Simulation summary

When ZrTi2O6 (P1) is calculated with DFT-r2SCAN (remark: signs depend on the cell's orientation), the Pockels coefficient r53 is -0.16 pm/V, the Pockels coefficient r62 is -0.14 pm/V, the Pockels coefficient r43 is 0.12 pm/V, the Pockels coefficient r32 is -0.11 pm/V, the Pockels coefficient r22 is -0.03 pm/V and the Pockels coefficient r42 is -0.02 pm/V. When ordered RuSe₀.₅S₁.₅ (P2₁, #4) is calculated with DFT-r2SCAN (remark: signs depend on the cell's orientation), the Pockels coefficient r63 is 0.08 pm/V and the Pockels coefficient r22 is -0.07 pm/V. We ran DFT-r2SCAN on Cu3VSeS3 (R3m) (remark: signs depend on the cell's orientation) and found that its Pockels coefficient r13 is 0.44 pm/V, its Pockels coefficient r51 is 0.28 pm/V, its Pockels coefficient r33 is 0.26 pm/V and its Pockels coefficient r22 is 0.12 pm/V. We ran DFT-r2SCAN on bismuth scandate (R3c, #161) (remark: signs depend on the cell's orientation) and found that its Pockels coefficient r33 is 12.3 pm/V, its Pockels coefficient r13 is 9.57 pm/V, its Pockels coefficient r51 is 8.92 pm/V and its Pockels coefficient r22 is 2.50 pm/V. When Ag₂SrSiSe₃S (P1, #1) is calculated with r2SCAN and r2SCAN+rVV10 (remark: signs depend on the cell's orientation), the Pockels coefficient r61 is -0.31 pm/V, the Pockels coefficient r23 is 0.28 pm/V, the Pockels coefficient r63 is -0.25 pm/V, the Pockels coefficient r33 is -0.13 pm/V, the Pockels coefficient r52 is 0.08 pm/V and the Pockels coefficient r51 is -0.06 pm/V. When cesium iodate (R3m, #160) is calculated with DFT-r2SCAN (remark: signs depend on the cell's orientation), the Pockels coefficient r33 is -3.99 pm/V, the Pockels coefficient r51 is -2.64 pm/V, the Pockels coefficient r13 is -2.21 pm/V and the Pockels coefficient r22 is 1.65 pm/V. When Ti₃Ba₄O₁₀ (Fmm2, #42) is calculated with DFT-r2SCAN (remark: signs depend on the cell's orientation), the Pockels coefficient r33 is -21.9 pm/V, the Pockels coefficient r51 is -14.2 pm/V, the Pockels coefficient r13 is -10.2 pm/V, the Pockels coefficient r42 is -9.21 pm/V and the Pockels coefficient r23 is -8.30 pm/V. We ran DFT-r2SCAN on BaHfGe2O7 (C2) (remark: signs depend on the cell's orientation) and found that its Pockels coefficient r32 is -2.05 pm/V, its Pockels coefficient r43 is -2.01 pm/V, its Pockels coefficient r41 is 1.26 pm/V, its Pockels coefficient r12 is -0.84 pm/V, its Pockels coefficient r52 is 0.69 pm/V and its Pockels coefficient r61 is 0.43 pm/V. We ran DFT-r2SCAN on Y₂GeMoO₈ (I4̄, #82) (remark: signs depend on the cell's orientation) and found that its Pockels coefficient r41 is -3.03 pm/V, its Pockels coefficient r63 is -1.81 pm/V, its Pockels coefficient r51 is -1.03 pm/V and its Pockels coefficient r13 is -0.80 pm/V. We ran DFT-r2SCAN on ordered Hf₀.₅Zr₀.₅O₂ (P2₁, #4) (remark: signs depend on the cell's orientation) and found that its Pockels coefficient r41 is -0.24 pm/V and its Pockels coefficient r52 is -0.18 pm/V. We ran DFT-r2SCAN on BeCd₃S₄ (I4̄2m, #121) (remark: signs depend on the cell's orientation) and found that its Pockels coefficient r41 is 2.47 pm/V and its Pockels coefficient r63 is 2.43 pm/V. We ran DFT-r2SCAN on rhombohedral AlBiO₃ (remark: signs depend on the cell's orientation) and found that its Pockels coefficient r51 is 15.2 pm/V, its Pockels coefficient r33 is 12.2 pm/V, its Pockels coefficient r13 is 10.3 pm/V and its Pockels coefficient r22 is 5.20 pm/V. When phase III potassium nitrate is calculated with DFT-r2SCAN (remark: signs depend on the cell's orientation), the Pockels coefficient r22 is -1.66 pm/V, the Pockels coefficient r13 is 0.46 pm/V, the Pockels coefficient r33 is 0.46 pm/V and the Pockels coefficient r51 is -0.33 pm/V. We ran DFT-r2SCAN on IrAsS (Pca2₁, #29) (remark: signs depend on the cell's orientation) and found that its Pockels coefficient r33 is 0.26 pm/V, its Pockels coefficient r23 is 0.16 pm/V, its Pockels coefficient r42 is 0.10 pm/V, its Pockels coefficient r13 is 0.03 pm/V and its Pockels coefficient r51 is 0.01 pm/V. When AsS2 (C2) is calculated with r2SCAN and r2SCAN+rVV10 (remark: signs depend on the cell's orientation), the Pockels coefficient r63 is 0.40 pm/V and the Pockels coefficient r32 is 0.00 pm/V. We ran r2SCAN and r2SCAN+rVV10 on TaCu₃Te₃S (R3m, #160) (remark: signs depend on the cell's orientation) and found that its Pockels coefficient r22 is -1.58 pm/V, its Pockels coefficient r33 is 0.42 pm/V, its Pockels coefficient r51 is -0.23 pm/V and its Pockels coefficient r13 is 0.12 pm/V.